Relaxed structures from a DFT study of the gas-phase ligand exchange ScCl3 + Si(CH3)3(N(CH3)2) → Sc(N(CH3)2)Cl2 + SiCl(CH3)3

They can include metastable forms and fragments. Learned potentials proposed many of the starting structures.

The reactants' complex (5 C, 3 Cl, 15 H, 1 N, 1 Sc and 1 Si atoms, singlet), relaxed in ωB97X-D3(BJ):
26
pbc="F F F"
Sc -0.542 1.013 2.333
Cl -2.056 -0.539 3.116
Cl -1.328 3.178 2.483
Cl 1.656 0.738 2.979
C -1.877 0.637 -0.228
H -2.283 -0.333 0.091
H -2.016 0.749 -1.315
H -2.45 1.433 0.276
N -0.44 0.732 0.136
C 0.147 1.969 -0.439
H -0.493 2.83 -0.202
H 1.141 2.147 -0.006
H 0.244 1.889 -1.535
Si 0.479 -0.751 -0.387
C 2.286 -0.328 -0.477
H 2.843 -1.258 -0.677
H 2.512 0.375 -1.293
H 2.66 0.087 0.47
C 0.147 -2.105 0.837
H 0.64 -3.021 0.471
H 0.565 -1.881 1.83
H -0.924 -2.323 0.959
C -0.143 -1.223 -2.083
H -0.085 -0.386 -2.796
H 0.493 -2.032 -2.477
H -1.179 -1.594 -2.067
